{"formula": "AgAl2LiTe4", "sg": "I-4, tetragonal", "xc": "DD-RSH-CAM with spin-orbit coupling", "offset of the lowest direct gap above the band gap calculated with DD-RSH-CAM [eV]": 0.00}
{"formula": "AsBrCdHg", "sg": "P2/m, monoclinic", "xc": "r²SCAN+rVV10", "formation energy [eV atom⁻¹]": -0.4}
{"formula": "MgBe2H6", "sg": "P-31m", "xc": "DFT-r2SCAN", "shear elastic modulus [GPa]": 52, "E [GPa]": 125}
{"formula": "AlP5Sc4(001) surface", "sg": "I4/m, tetragonal", "xc": "DFT-r2SCAN", "work function φ [eV]": 4.3}